Si(100)-(2×1):H,OH with one of each on every dimer and all OH along the same edge of the row, intact adsorbed HCOOH, coverage 0.85 × 10¹⁴ cm⁻² by r2SCAN on r2SCAN+rVV10 geometries (remark: at best metastable, as a reacted form is lower) -> shift of the vacuum level by the adsorbate (relative to the adsorbate-free surface) 0.05 eV
α-cristobalite SiO2(101) surface with 4.9 single silanol groups per nm², intact adsorbed Hf(OMe)4, coverage 0.61 × 10¹⁴ cm⁻² by r2SCAN on r2SCAN+rVV10 geometries -> shift of the vacuum level by the adsorbate (relative to the adsorbate-free surface) -0.23 eV
bare (0001) β-Si3N4, reacted AlCl3 (split into Al (on N) and 3 × Cl (on Si)), coverage 0.67 × 10¹⁴ cm⁻² by r2SCAN on r2SCAN+rVV10 geometries (remark: the surface is metastable, as it has a lower form; other products may be lower) -> shift of the vacuum level by the adsorbate (relative to the adsorbate-free surface) 0.00 eV
hydroxylated α-Al2O3 (0001) facet with bridge-bonded OH at a surface concentration of 15.3/nm², adsorbed product of the step OH* + CF3COOH → O2CCF3* + H2O, coverage 0.73 × 10¹⁴ cm⁻² by r2SCAN on r2SCAN+rVV10 geometries (remark: the product may have lower forms) -> shift of the vacuum level by the adsorbate (relative to the adsorbate-free surface) 0.77 eV
p(2×2) asymmetric-dimer phase of clean Si0.5Ge0.5(100), intact adsorbed MeOH, coverage 0.82 × 10¹⁴ cm⁻² by r2SCAN on r2SCAN+rVV10 geometries (remark: one random arrangement of the alloy) -> shift of the vacuum level by the adsorbate (relative to the adsorbate-free surface) -0.61 eV
hydroxylated m-HfO2(-111) with terminal and bridging OH coverages of 2.3 and 2.3 nm⁻², adsorbed product of the step O-H* + Si2Cl6 → O-Si(SiCl3)Cl2* + HCl (SiCl3 = trichlorosilyl), coverage 0.76 × 10¹⁴ cm⁻² by r2SCAN on r2SCAN+rVV10 geometries (remark: the product may have lower forms) -> shift of the vacuum level by the adsorbate (relative to the adsorbate-free surface) 0.94 eV
Si-face 4H-SiC(0001) with 1 ML of H in on-top sites, reacted O2 (split into 2 × OH (with H from the slab, on Si)), coverage 1.02 × 10¹⁴ cm⁻² by r2SCAN on r2SCAN+rVV10 geometries (remark: other products may be lower) -> shift of the vacuum level by the adsorbate (relative to the adsorbate-free surface) -0.15 eV
OH/H-terminated GaAs(110) (one OH on each top-layer Ga, one H on each top-layer As), adsorbed product of the step O-H* + MoO2Cl2 → O-MoO2Cl* + HCl, coverage 0.74 × 10¹⁴ cm⁻² by r2SCAN on r2SCAN+rVV10 geometries (remark: the surface is metastable, as it has a lower form; the product may have lower forms) -> shift of the vacuum level by the adsorbate (relative to the adsorbate-free surface) 0.32 eV